CHGNet 0.3.0 (machine-learned potential) predicts that cubic CuZr (space group Pm3̄m) has a volume of 18 Å³/atom. MACE-MPA-0 (machine-learned potential) predicts that hexagonal Pt₄MgLi (space group P6̄) has a volume of 15 Å³/atom.